Calculated properties

HfGeO4 [P21/c] / revPBE / mean electron mass: 0.41 electron masses
3R-WS2, -2.25% biaxial strain in the (0001) plane, other dimensions held / GFN1-xTB (tight binding) / mean electron mass: 0.66 electron masses
CdZnTe2 [P-4m2] / MS2 / mean electron mass: 0.09 electron masses
NaKNb2O6 [R3] / LDA / mean electron mass: 0.60 electron masses
SrSn6N8 [Imm2] / PBE / mean electron mass: 0.47 electron masses
Pb4Nb2O9 [P-3m1], at 4 GPa / r2SCAN / mean electron mass: 0.68 electron masses
NaCO2 [P21/c] / PBEsol / mean electron mass: 3.02 electron masses
W2Mo2SSe7 [Pm] / PBE+D3(BJ) (remark: doubtful) / mean electron mass: 0.49 electron masses
GaAlAsSb [I212121] / LDA / mean electron mass: 0.12 electron masses
Sb2S3, sheet, -0.75% biaxial strain in its plane / optB88-vdW / mean electron mass: 0.21 electron masses
anatase (TiO2), -3% biaxial strain in the (100) plane / PBE / mean electron mass: 0.56 electron masses [experiment: unstrained TiO2 (anatase, I41/amd): electron mass 1 m_e (approximate)]
Al3PAsSb [Imm2] / PBE (remark: doubtful) / mean electron mass: 0.18 electron masses
NaCuRe2O8 [I-4] / AM05 (remark: doubtful) / mean electron mass: 4.07 electron masses
SnHgS2 [R3m] / rev-vdW-DF2 / mean electron mass: 0.23 electron masses
In3ScAl2N6 [P31m], -2.4% uniaxial strain along [11-20] / r2SCAN / mean electron mass: 0.22 electron masses
KBiHf2O6 [Amm2] / PBE / mean electron mass: 1.09 electron masses
CdMgSSe [P3m1], +0.5% biaxial strain in the (11-20) plane / rSCAN / mean electron mass: 0.19 electron masses
ordered Si0.5Ge2.5N4 [Pm], -3% biaxial strain in the (010) plane / PBEsol / mean electron mass: 0.32 electron masses
BaPbTi2O6 [Pmm2], -0.8% biaxial strain in the (010) plane / PBEsol (remark: doubtful) / mean electron mass: 0.67 electron masses
W3MoS8 [Imm2] / GFN1-xTB (tight binding) / mean electron mass: 0.82 electron masses
Mg3NCl3 [Pm-3m] / r2SCAN / mean electron mass: 0.27 electron masses
2H-WSe2 [P63/mmc], -0.5% biaxial strain in the (0001) plane / LDA / mean electron mass: 0.42 electron masses
WSeTe [P63mc], -1% uniaxial strain along [11-20] / PBE+D3(BJ) (remark: doubtful) / mean electron mass: 0.42 electron masses
TaSbO5 [P2/m] / r2SCAN / mean electron mass: 0.30 electron masses